Simulation summary

We ran DFT (PBEsol) on GdAu2Si2 (100) (I4/mmm, #139) (4.2-Å-thick slab) and found that its nearest-neighbor distance averaged over all atoms is 2.582 Å, its height difference between the highest and lowest nuclei in the film is 2.280 Å and its minimum interatomic distance is 2.478 Å.
When Nb3B2 (101) (P4/mbm, #127) (8.7-Å-thick slab) is calculated with DFT (r2SCAN), the nearest-neighbor distance averaged over all atoms is 2.174 Å, the height difference between the highest and lowest nuclei in the film is 7.943 Å and the minimum interatomic distance is 1.785 Å.